Crystal; Case; Theory; Remark; Result
Ni at the Σ17 symmetric tilt GB in fcc Cu with boundary plane (410) and tilt axis [001]; 1.26 solute atoms/nm²; DFT-r2SCAN; "this method missed its lab check; the solute's site lies off the boundary plane"; ΔE_seg of the lowest-energy segregation site vs. the most stable bulk Cu site (negative = favourable) 0.00 eV
C hopping along the coincidence-site interface of Cu(111) with Si-terminated cubic 3C-SiC(111); surface cell ratio 13:9, misorientation 13.9°, ε1 = -1.4% and ε2 = -1.4% in SiC; DFT-PBEsol; "the same calculation in r2SCAN missed its lab check; an idealized interface"; segregation energy relative to the most stable site in bulk Cu (negative = favourable) -0.28 eV
Cl diffusion along the coincidence interface of Cu(111) with Ta-terminated rock-salt TaN(111); surface cell ratio 13:9, misorientation 13.9°, ε1 = -2.3% and ε2 = -2.3% in TaN; DFT-PBEsol; "the same calculation in r2SCAN missed its lab check; an idealized interface"; segregation energy relative to the most stable site in bulk Cu (negative = favourable) -0.97 eV
Co diffusion along the coincidence interface of Cu(111) with β-Si3N4(0001); matched at 9:1 surface cells, rotated by 0°, Si3N4 strained by -0.3% and -0.3%; DFT-r2SCAN; "this method missed its lab check; an idealized interface"; segregation energy relative to the most stable site in bulk Cu (negative = favourable) -0.25 eV
Cl diffusion along the coincidence-site-lattice interface between Cu(111) and Al-terminated α-Al2O3(0001); surface cell ratio 13:4, misorientation 13.9°, ε1 = -4.2% and ε2 = -4.2% in Al2O3; DFT-r2SCAN; "this method missed its lab check; an idealized interface; metastable, as the host can rebuild around the defect; the cell's two interfaces act on each other across the thin layer"; segregation energy relative to the most stable site in bulk Cu (negative = favourable) -2.23 eV
C diffusion along the coincidence interface between Cu (111) and Ru (0001); near-coincidence match 13:12, rotated through 16.1°, Ru layer strained in plane by -2.7% and -2.7%; RPBE; "the same calculation in r2SCAN missed its lab check; an idealized interface; metastable, as the host can rebuild around the defect"; segregation energy relative to the most stable site in bulk Cu (negative = favourable) -2.03 eV